Simulation summary

We ran PET-OMAD-S (machine-learned potential) on Al_{Si} (5-fold site) in ordered CaPd2Sn0.5Si1.5 in P-4m2, no. 115 (1-in-12 replacement) and found that its ΔE_sub is 0.26 eV.
When Cd_{Si} in Nb3Si2 in P4/mbm, no. 127 (1-in-12 replacement) is calculated with vdW-DF3-opt1 (remark: doubtful: it includes the strain energy of another functional's geometry), the ΔE_sub is 2.47 eV.
When Cr_{Ti} in BaTiO3 in Amm2, no. 38 (1-in-8 replacement) is calculated with r2SCAN+rVV10, the ΔE_sub is 4.19 eV.
We ran r2SCAN+rVV10 on Mn_{Ir} in Ca5Ir3O12 in P-62m, no. 189 (1-in-6 replacement) (remark: doubtful: the cells may be in different spin or electronic states, so their differences needn't come from the stated change) and found that its ΔE_sub is -4.30 eV.